{"compound": "tetragonal GeIn₄SSb₂", "space_group": "I-42m, No. 121", "method": "PBEsol", "C44 [GPa]": 26.29, "Hill-averaged Poisson ratio": 0.305, "polycrystalline longitudinal sound velocity [km s⁻¹]": 3.653, "transverse acoustic velocity v_T in polycrystalline form [km s⁻¹]": 1.933, "Debye temperature Θ_D from the average sound velocity [K]": 204.8}